Calculated properties

When TiSnF6 in C2/m is calculated with r2SCAN meta-GGA, the gap slope with pressure is -173 meV/GPa, the computed gap slope with log volume is 1.33 eV, the computed least direct gap slope with log volume is 0.99 eV and the hydrostatic bulk modulus is 7.7 GPa.
We ran r2SCAN+U on BaCo2(P2O7)2 in P-1, no. 2 and found that its gap slope with pressure is 35.7 meV/GPa, its computed gap slope with log volume is -2.00 eV, its computed least direct gap slope with log volume is -2.10 eV, its log moment slope with log volume is -0.01 and its hydrostatic bulk modulus is 56.1 GPa.
We ran r2SCAN meta-GGA on RhF3 in Pnma, no. 62 and found that its gap slope with pressure is 35.5 meV/GPa, its computed gap slope with log volume is -2.33 eV, its computed least direct gap slope with log volume is -2.96 eV and its hydrostatic bulk modulus is 65.7 GPa.
When C10H10Br2N2O3 in P-1, no. 2 is calculated with r2SCAN+rVV10, the gap slope with pressure is -109 meV/GPa, the computed gap slope with log volume is 1.17 eV, the computed least direct gap slope with log volume is 0.77 eV and the hydrostatic bulk modulus is 10.7 GPa.
When CsCoC4O4 in I-4, no. 82 is calculated with r2SCAN meta-GGA, the gap slope with pressure is -71.6 meV/GPa, the computed gap slope with log volume is 0.82 eV, the computed least direct gap slope with log volume is 0.54 eV and the hydrostatic bulk modulus is 11.4 GPa.
We ran r2SCAN meta-GGA on Ba(O2)2 in P21/c, no. 14 and found that its gap slope with pressure is -23.9 meV/GPa, its computed gap slope with log volume is 0.67 eV, its computed least direct gap slope with log volume is 0.30 eV, its log moment slope with log volume is 0.05 and its hydrostatic bulk modulus is 27.8 GPa.
We ran r2SCAN meta-GGA on PbPdF4 in I4/mcm, no. 140 and found that its gap slope with pressure is -22.5 meV/GPa, its computed gap slope with log volume is 1.69 eV, its computed least direct gap slope with log volume is -0.58 eV and its hydrostatic bulk modulus is 75.0 GPa.
We ran r2SCAN+U on LiCrGe2O6 in C2/c, no. 15 and found that its gap slope with pressure is 31.9 meV/GPa, its computed gap slope with log volume is -3.70 eV, its computed least direct gap slope with log volume is -3.35 eV, its log moment slope with log volume is 0.09 and its hydrostatic bulk modulus is 116 GPa.
We ran r2SCAN+U on Ba4CoTi2O10 in Cmce, no. 64 and found that its gap slope with pressure is -21.5 meV/GPa, its computed gap slope with log volume is 2.24 eV, its computed least direct gap slope with log volume is 2.26 eV, its log moment slope with log volume is 0.77 and its hydrostatic bulk modulus is 104 GPa.
We ran r2SCAN+rVV10 on CaSb2F8 in C2/m and found that its gap slope with pressure is -30.6 meV/GPa, its computed gap slope with log volume is 0.98 eV, its computed least direct gap slope with log volume is 2.42 eV and its hydrostatic bulk modulus is 32.1 GPa.
We ran r2SCAN meta-GGA on KF in Fm-3m, no. 225 and found that its gap slope with pressure is 154 meV/GPa, its computed gap slope with log volume is -5.44 eV, its computed least direct gap slope with log volume is -5.44 eV and its hydrostatic bulk modulus is 35.4 GPa. Experiment gives it a bulk modulus of 31.6 GPa (NaCl structure, 298 K, from single-crystal elastic constants).
We ran r2SCAN+rVV10 on PdSiSe3 in C2/m, no. 12 and found that its gap slope with pressure is -131 meV/GPa, its computed gap slope with log volume is 2.82 eV, its computed least direct gap slope with log volume is 3.08 eV and its hydrostatic bulk modulus is 21.4 GPa.
We ran r2SCAN meta-GGA on ZnSe2O5 in Pbcn and found that its gap slope with pressure is 6.7 meV/GPa, its computed gap slope with log volume is -0.46 eV, its computed least direct gap slope with log volume is -0.46 eV and its hydrostatic bulk modulus is 69.0 GPa.
When AgGa(SeO4)2 in C2/m is calculated with r2SCAN meta-GGA, the gap slope with pressure is 38.8 meV/GPa, the computed gap slope with log volume is -1.41 eV and the hydrostatic bulk modulus is 36.3 GPa.
When SrMnPtO6 in P312 is calculated with r2SCAN meta-GGA, the gap slope with pressure is -4.3 meV/GPa, the computed gap slope with log volume is 0.41 eV, the computed least direct gap slope with log volume is -0.67 eV, the log moment slope with log volume is 0.46 and the hydrostatic bulk modulus is 96.6 GPa.
When Ti2RuPdSb2 in I-42d is calculated with r2SCAN meta-GGA, the gap slope with pressure is 7.3 meV/GPa, the computed gap slope with log volume is -1.05 eV, the computed least direct gap slope with log volume is -0.70 eV and the hydrostatic bulk modulus is 145 GPa.
We ran r2SCAN+rVV10 on AgAu2F12 in P-1, no. 2 and found that its gap slope with pressure is -12.1 meV/GPa, its computed gap slope with log volume is 0.29 eV, its computed least direct gap slope with log volume is 0.29 eV, its log moment slope with log volume is 0.03 and its hydrostatic bulk modulus is 24.3 GPa.
When C9H9ClCuN5 in P-1, no. 2 is calculated with r2SCAN+rVV10, the gap slope with pressure is -165 meV/GPa, the computed gap slope with log volume is 2.33 eV, the computed least direct gap slope with log volume is 2.37 eV and the hydrostatic bulk modulus is 14.1 GPa.
When La2RhRuO8 in P-1, no. 2 is calculated with r2SCAN meta-GGA, the gap slope with pressure is -22.6 meV/GPa, the computed gap slope with log volume is 1.68 eV, the computed least direct gap slope with log volume is 1.85 eV, the log moment slope with log volume is 0.84 and the hydrostatic bulk modulus is 74.4 GPa.
When MnV4O12 in C2, no. 5 is calculated with r2SCAN+U, the gap slope with pressure is 22.6 meV/GPa, the computed gap slope with log volume is -1.25 eV, the computed least direct gap slope with log volume is -1.61 eV, the log moment slope with log volume is 0.20 and the hydrostatic bulk modulus is 55.2 GPa.
We ran r2SCAN+rVV10 on Sr2ZnSbN in P21/m and found that its gap slope with pressure is -20.1 meV/GPa, its computed gap slope with log volume is 1.02 eV, its computed least direct gap slope with log volume is 1.12 eV and its hydrostatic bulk modulus is 50.8 GPa.
When β-Cu7PSe6 is calculated with r2SCAN meta-GGA, the gap slope with pressure is -7.0 meV/GPa, the computed gap slope with log volume is 0.42 eV, the computed least direct gap slope with log volume is 0.42 eV and the hydrostatic bulk modulus is 59.7 GPa.
We ran r2SCAN meta-GGA on YBi2InO6 in P21/c, no. 14 and found that its gap slope with pressure is 18.2 meV/GPa, its computed gap slope with log volume is -2.46 eV, its computed least direct gap slope with log volume is -2.88 eV and its hydrostatic bulk modulus is 135 GPa.
We ran r2SCAN meta-GGA on Sr5Ca3Si4 in Pm and found that its gap slope with pressure is -31.5 meV/GPa, its computed gap slope with log volume is 1.11 eV, its computed least direct gap slope with log volume is 1.11 eV and its hydrostatic bulk modulus is 35.3 GPa.
We ran r2SCAN+U on rhombohedral Fe-I boracite (Fe3B7O13I) and found that its gap slope with pressure is -6.9 meV/GPa, its computed gap slope with log volume is 1.04 eV, its computed least direct gap slope with log volume is 1.00 eV, its log moment slope with log volume is 0.04 and its hydrostatic bulk modulus is 150 GPa.
When Cs2Gd6N2Te7 in C2/m, no. 12 is calculated with r2SCAN+rVV10, the gap slope with pressure is -69.7 meV/GPa, the computed gap slope with log volume is 2.37 eV, the computed least direct gap slope with log volume is 2.00 eV, the log moment slope with log volume is 0.01 and the hydrostatic bulk modulus is 34.0 GPa.
We ran r2SCAN+rVV10 on GaPSe4 in C2/c, no. 15 and found that its gap slope with pressure is -211 meV/GPa, its computed gap slope with log volume is 2.61 eV, its computed least direct gap slope with log volume is 1.31 eV and its hydrostatic bulk modulus is 12.3 GPa.
We ran r2SCAN meta-GGA on SrS4O13 in C2/c, no. 15 and found that its gap slope with pressure is 56.8 meV/GPa, its computed gap slope with log volume is -1.40 eV, its computed least direct gap slope with log volume is -1.40 eV and its hydrostatic bulk modulus is 24.6 GPa.
We ran r2SCAN+rVV10 on TlGeI3 in Pnma, no. 62 and found that its gap slope with pressure is -88.4 meV/GPa, its computed gap slope with log volume is 1.89 eV, its computed least direct gap slope with log volume is 1.62 eV and its hydrostatic bulk modulus is 21.4 GPa.
We ran r2SCAN+U on O3-NaCoO2 in R-3m and found that its gap slope with pressure is 9.8 meV/GPa, its computed gap slope with log volume is -1.53 eV, its computed least direct gap slope with log volume is -1.23 eV and its hydrostatic bulk modulus is 156 GPa.
We ran r2SCAN+U on CdMn2O4 in I41/amd, no. 141 and found that its gap slope with pressure is -19.7 meV/GPa, its computed gap slope with log volume is 2.57 eV, its computed least direct gap slope with log volume is 2.55 eV, its log moment slope with log volume is 0.21 and its hydrostatic bulk modulus is 130 GPa.
When Ba3V4O13 in C2/c, no. 15 is calculated with r2SCAN meta-GGA, the gap slope with pressure is 22.3 meV/GPa, the computed gap slope with log volume is -0.93 eV, the computed least direct gap slope with log volume is -0.72 eV and the hydrostatic bulk modulus is 41.5 GPa.